{"formula": "orthorhombic Er₂PoS₂", "sg": "Immm, #71", "xc": "r2SCAN+rVV10", "VB1–VB2 splitting [eV]": 0.45}
{"formula": "SrCaSn", "sg": "P4/nmm", "xc": "r2SCAN meta-GGA", "VB1–VB2 splitting [eV]": 0.00}
{"formula": "La6TeO12", "sg": "R-3", "xc": "r2SCAN meta-GGA", "VB1–VB2 splitting [eV]": 0.00}
{"formula": "monoclinic CsSF₅", "sg": "P2₁/m, #11", "xc": "r2SCAN meta-GGA", "VB1–VB2 splitting [eV]": 0.00}